Simulation summary

formula  functional  remark  dielectric constant (electronic part)  static dielectric constant ε_0
amorphous Si71P15Al14 oxide  r2SCAN+rVV10  a learned potential made the glass; the cells have voids  2.21  4.16
amorphous Ge20Si16Sb7Se57  r2SCAN+rVV10  a learned potential made the glass  7.84  14.2